Simulation summary

gaseous SiF3Br, name: bromotrifluorosilane
functional: binary-encounter-Bethe (BEB) theory on G0W0 levels//ωB97X-D3(BJ)
remark: not checked against measurements
total electron-impact ionization cross section at 15 eV: 0.589 Å²
total electron-impact ionization cross section at 20 eV: 2.11 Å²
total electron-impact ionization cross section at 30 eV: 5.06 Å²
total electron-impact ionization cross section at 50 eV: 7.89 Å²
total electron-impact ionization cross section at 70 eV: 8.84 Å²
total electron-impact ionization cross section at 100 eV: 9.03 Å²

gaseous InHF2, name: difluorohydridoindium
functional: binary-encounter-Bethe (BEB) theory on G0W0 levels//ωB97X-D3(BJ)
remark: not checked against measurements
total electron-impact ionization cross section at 15 eV: 0.269 Å²
total electron-impact ionization cross section at 20 eV: 1.46 Å²
total electron-impact ionization cross section at 30 eV: 3.36 Å²
total electron-impact ionization cross section at 50 eV: 5.56 Å²
total electron-impact ionization cross section at 70 eV: 6.45 Å²
total electron-impact ionization cross section at 100 eV: 6.83 Å²

gaseous BF3(OH2), name: aquatrifluoroboron
functional: binary-encounter-Bethe (BEB) theory on G0W0 levels//ωB97X-D3(BJ)
remark: not checked against measurements
total electron-impact ionization cross section at 15 eV: 0.0214 Å²
total electron-impact ionization cross section at 20 eV: 0.920 Å²
total electron-impact ionization cross section at 30 eV: 3.19 Å²
total electron-impact ionization cross section at 50 eV: 5.73 Å²
total electron-impact ionization cross section at 70 eV: 6.83 Å²
total electron-impact ionization cross section at 100 eV: 7.34 Å²

gaseous RuF6, name: ruthenium hexafluoride
functional: binary-encounter-Bethe (BEB) theory on G0W0 levels//ωB97X-D3(BJ)
remark: not checked against measurements
total electron-impact ionization cross section at 15 eV: 0.0416 Å²
total electron-impact ionization cross section at 20 eV: 1.39 Å²
total electron-impact ionization cross section at 30 eV: 4.88 Å²
total electron-impact ionization cross section at 50 eV: 8.73 Å²
total electron-impact ionization cross section at 70 eV: 10.4 Å²
total electron-impact ionization cross section at 100 eV: 11.3 Å²